Computed values

[r²SCAN] InGaZnO4 (amorphous, low density, 5.24 g/cm³), O atom (bonded to 1 Ga and 2 Zn; 3.68 Å from the defect) at an O vacancy (charge 0; the missing O was bonded to 2 In and 2 Zn; nearest metals In at 1.8 Å, In at 2.2 Å, Zn at 2.5 Å and Zn at 2.6 Å) (remark: not checked against measurements; a learned potential made the glass; with the core hole its sign may differ): initial-state O 1s core-level binding energy shift relative to the O average in the defect-free film = 0.03 eV, initial-state oxygen 1s core-electron binding energy minus that of the same atom without the defect = -0.16 eV
[r²SCAN] amorphous 5:1:6 indium-gallium-zinc oxide, O atom (bonded to 1 In and 3 Zn; 2.78 Å from the defect) at an O vacancy holding two H (charge 0; as two H on metals; the missing O was bonded to 3 In; nearest metals In at 2.0 Å, In at 2.4 Å, In at 2.5 Å, In at 2.6 Å and In at 3.1 Å) (remark: not checked against measurements; a learned potential made the glass; includes a lasting rearrangement of the glass; with the core hole its sign may differ): initial-state O 1s core-level binding energy shift relative to the O average in the defect-free film = 0.19 eV, initial-state oxygen 1s core-electron binding energy minus that of the same atom without the defect = -0.31 eV